## ScHf2TiP4 [P2/m]
r²SCAN results
elastic constant C11: 227 GPa
elastic constant C12: 54.9 GPa
elastic constant C13: 81.8 GPa
elastic constant C22: 231 GPa
elastic constant C23: 81.2 GPa
elastic constant C33: 210 GPa

## Ni-Hf-Al compound Ni₂HfAl [P6₃/mmc]
r²SCAN results
density of states at the Fermi level with spin-orbit coupling: 0.63 per eV per atom
atomisation energy per atom including spin-orbit effects: 5.34 eV per atom

## strontium manganese gallium oxide (Sr₂MnGaO₅) [Fmmm]
r2SCAN+U results
n-type DOS effective mass: 1.6 m₀
300 K effective density of conduction-band states NC: 4.9e+19 cm⁻³
E(next same-spin CB) − E(lowest CB): 1.95 eV
effective mass of holes: 2.0 m₀
hole DOS effective mass: 3.5 m₀
VB effective density of states at 300 K: 1.6e+20 cm⁻³

## K3PrTm2Se6 [C2/m]
r2SCAN+rVV10 results
volume: 29 A^3/atom

## ZrTi5Al3 [P63/mcm]
r²SCAN results
mean Bader atomic volume of zirconium: 17.1 Å^3
mean Bader atomic volume of titanium: 14.0 Å^3
mean Bader atomic volume of aluminum: 22.7 Å^3

## calcium molybdenum oxide (CaMo₂O₄) [Cmcm]
r2SCAN+U results
electron mass parallel to the a-axis: 0.99 m₀
electron effective mass along b: 3.4 m₀
me* along c: 3.7 m₀

## C₂₀H₃₂Cl₂CuN₄O₁₂ [P1̄]
r2SCAN+rVV10 results
C 2p PDOS per atom integrated over occupied states: 2.6
occupied C 2p band center relative to the valence band maximum: -5.44 eV
O 2p PDOS per atom integrated over occupied states: 4.9
occupied O 2p band center relative to the valence band maximum: -4.41 eV
Cl 3p PDOS per atom integrated over occupied states: 5.7
occupied Cl 3p band center relative to the valence band maximum: -1.82 eV

## La5BiS4 [C2/m]
r2SCAN+rVV10 results
CIE L*: 54
redness (a*): -7
b* coordinate in CIELAB colour space: -6
chroma in the CIE L*a*b* colour space: 9